Computed values

At the hybrid DFT (HSE06) level, a zinc-for-cadmium substitution in ordered Mg0.25Cd0.25Hg0.5Se (space group No. 121) (1 of 4 replaced) shows a calculated widest band gap in the vicinity of the Fermi level of 1.117 eV and a calculated E_gap (HOMO-LUMO) of 1.117 eV.
At the hybrid DFT (HSE06) level, P substituting for Te in Cd2HgSeTe2 (space group C2) (1 in 8) shows a calculated widest band gap in the vicinity of the Fermi level of 0.752 eV and a calculated E_gap (HOMO-LUMO) of 0.000 eV.
According to hybrid DFT (HSE06), a cadmium-for-niobium substitution in monoclinic AlNbO4 (1 of 6 replaced) (remark: doubtful) has a calculated widest band gap in the vicinity of the Fermi level of 1.851 eV, a calculated E_gap (HOMO-LUMO) of 0.580 eV, a net μ_spin per cell of 1 Bohr magnetons and a highest spin moment of any atom of 0.938 Bohr magnetons.
According to DFT (r2SCAN), the neutral titanium vacancy in ordered Hf0.5Ti0.25Zr0.25O2 (space group No. 82) (simulation box of 48 atoms) has a calculated widest band gap in the vicinity of the Fermi level of 2.199 eV and a calculated E_gap (HOMO-LUMO) of 0.844 eV.
At the PBEsol0 level, a neutral Ga vacancy (site 3 of 3) in Ga2Al2PAs3 (space group Cm) (32-atom cell) (remark: doubtful: the moment doesn't fit the electron count, so bands are partly filled on this k-mesh) shows a calculated widest band gap in the vicinity of the Fermi level of 1.145 eV, a calculated E_gap (HOMO-LUMO) of 0.000 eV, a net μ_spin per cell of 2 Bohr magnetons and a highest spin moment of any atom of 0.407 Bohr magnetons.
At the DFT (PBEsol) level, a lead-for-antimony substitution in RhSbSe (space group No. 198) (1 of 16 replaced) shows a calculated widest band gap in the vicinity of the Fermi level of 0.582 eV and a calculated E_gap (HOMO-LUMO) of 0.000 eV.
According to CAM-B3LYP, an antimony-for-selenium substitution (site 1 of 3) in La3AgSiSe7 (space group No. 173) (1 of 28 replaced) (remark: doubtful) has a calculated widest band gap in the vicinity of the Fermi level of 3.455 eV.
At the DFT (PBEsol) level, a neutral Cd interstitial in Cd5ZnS6 (space group Pm) (24-atom cell) shows a calculated widest band gap in the vicinity of the Fermi level of 0.356 eV and a calculated E_gap (HOMO-LUMO) of 0.000 eV.
According to DFT (LDA), a platinum-for-silver substitution in AgCN4H4 (space group No. 2) (1 of 4 replaced) has a calculated widest band gap in the vicinity of the Fermi level of 1.441 eV and a calculated E_gap (HOMO-LUMO) of 0.017 eV.
According to PBE0-1/3, Al5NAs4 (space group Cm) has a calculated widest band gap in the vicinity of the Fermi level of 2.566 eV and a calculated E_gap (HOMO-LUMO) of 2.566 eV.
According to hybrid DFT (HSE06), Re substituting for Zn in stannite Cu2ZnGeS4 (space group I-42m) (1 in 5) (remark: doubtful: the moment doesn't fit the electron count, so bands are partly filled on this k-mesh) has a calculated widest band gap in the vicinity of the Fermi level of 0.562 eV, a calculated E_gap (HOMO-LUMO) of 0.000 eV, a net μ_spin per cell of 0.750 Bohr magnetons and a highest spin moment of any atom of 0.255 Bohr magnetons. Experiment gives undoped Cu2ZnGeS4 (stannite, I-42m) a band gap of 2.25 eV (300 K, direct).
At the DFT (LDA) level, a neutral scandium-on-indium antisite (site 3 of 4) in ScIn4GaN6 (space group No. 8) (simulation box of 36 atoms) shows a calculated widest band gap in the vicinity of the Fermi level of 0.810 eV and a calculated E_gap (HOMO-LUMO) of 0.810 eV.
According to HSE06+D3(BJ), Pb substituting for Sb (3-fold site) in stibnite Sb2S3 (space group Pnma) (1 in 16) has a calculated widest band gap in the vicinity of the Fermi level of 1.694 eV and a calculated E_gap (HOMO-LUMO) of 0.000 eV. Experiment gives undoped Sb2S3 (stibnite, Pnma) a band gap of 1.72 eV.
At the hybrid DFT (HSE06) level, a neutral antimony-on-cadmium antisite in RaCdSbF (space group No. 129) (simulation box of 32 atoms) shows a calculated widest band gap in the vicinity of the Fermi level of 0.372 eV and a calculated E_gap (HOMO-LUMO) of 0.000 eV.
According to HSE06+D3(BJ), HfZrPtS6 (space group No. 156) has a calculated widest band gap in the vicinity of the Fermi level of 1.252 eV and a calculated E_gap (HOMO-LUMO) of 1.252 eV.
According to hybrid DFT (HSE06), Cu substituting for Be (site 1 of 2) in Be2SnSiP4 (space group I-4) (1 in 10) (remark: doubtful: a missing or small moment may come from starting with too little spin, or none) has a calculated widest band gap in the vicinity of the Fermi level of 1.308 eV.